[rev-vdW-DF2] hydroxylated α-cristobalite SiO₂(101) (single silanols, 4.9 OH/nm²), band of the Si-O stretch of OH bonded to Hf and Si (mixed with the motion of the slab's own bonds; one mode per cell) at the reacting site before the step O-HfCl3* + H2S → O-HfCl2(SH)* + HCl (earlier: HfCl4 binds at O-H and loses Cl as HCl), in-plane cell area of 1.6 nm² (remark: such values missed their lab check in r2SCAN+rVV10; less sure, as it couples to atoms that were held): harmonic frequency = 800 cm-1
[RPBE] hexagonal elemental ruthenium (P6₃/mmc, no. 194), under uniaxial tension along [21̄1̄0], all other stress components relaxed (remark: the same calculation in r2SCAN missed its lab check): ideal tensile strength (first maximum of the true stress) = 27.5 GPa
[HSE06] Al,Ge-codoped t-ZrO₂ (P42/nmc) with 12.5% Al and 6.25% Ge on the cation sublattice and 3.12% of O sites vacant for charge compensation, zero external stress, random alloy modelled by one Zr₂₆Al₄Ge₂O₆₂ SQS (remark: not checked against measurements; the tetragonal cell is distorted, and is tetragonal only on average): smallest pseudocubic lattice constant = 5.036 Å, intermediate pseudocubic lattice parameter = 5.040 Å, longest pseudocubic axis = 5.188 Å
[r2SCAN with spin–orbit coupling + Boltzmann transport with a constant mean free path] orthorhombic Sc₃Ni₄Ge₄ (Immm, no. 71), r²SCAN geometry, a < b < c setting (remark: the same calculation in r2SCAN missed its lab check): apparent carrier conc. n_Hall at 295 K (from magnitude of avg. R_H) = 4.85 ×10²² cm⁻³, μ_H/λ at 295 K (mean free path λ in nm) = 0.555 cm²/Vs
[r2SCAN] Si dangling bond (backed by three Si) with added H near the interface of nitrided SiO2 on Si(001), depth in Si = 1.4 Å, relative to interface 1 (remark: one site in one model; a lower structure may be missing; the same calculation in HSE06 missed its lab check): BE w.r.t. interstitial H at 8.6 Å into Si (BE > 0 if bound, E_F = E_VBM of Si) = 2.21 eV, energy released on capture of an interstitial H atom from 8.6 Å inside the Si with the Fermi level midway between the VBM and CBM of Si = 2.59 eV, binding energy E_B in the n-type limit (E_F at the Si CBM, reference: H interstitial 8.6 Å into the Si, positive means bound) = 2.40 eV
[ωB97M-V without VV10//ωB97X-D3(BJ)] gaseous Zr(OtBu), name: (tert-butoxo)zirconium (remark: not checked against measurements): isotropic static electronic polarizability = 25.5 Å3
[transition-state theory on ωB97M-V//r2SCAN+rVV10] amorphous Al2O3 with 7.2 OH per nm², reaction Mo(CO)6 → Mo(CO)5* + CO at a full inhibitor layer of butylphosphonic acid (bound by BuPO3H2 + OH* → PC4H10O3* + H2O; 5.4 per nm²), 1.11 nm² cell, gas at 10 Pa (remark: not checked against measurements; a structure isn't fully relaxed; from a constrained structure, not a true saddle; one patch of a glass that a learned potential made; the final products' energy is unknown; the reference layer relaxed to a lower form; the slab has a lower form; with estimated vibrations): lg(r_net / s⁻¹) per site, competing pathways excluded, T = 150 °C = -143.3, lg(r_net / s⁻¹) per site, competing pathways excluded, T = 250 °C = -116.0, lg(r_net / s⁻¹) per site, competing pathways excluded, T = 350 °C = -97.4
[r2SCAN+rVV10 with HSE06 band edges] tungstenite (tungsten(IV) sulfide) (P6₃/mmc, no. 194), substitutional Bi on the W site (Bi_W) (remark: not converged with the cell's size; spin-orbit coupling matters here, and is left out; a lower state may be missing; this method missed its lab check): ε(0/−) − E_v = 0.35 eV, E_c − ε(0/−) = 1.23 eV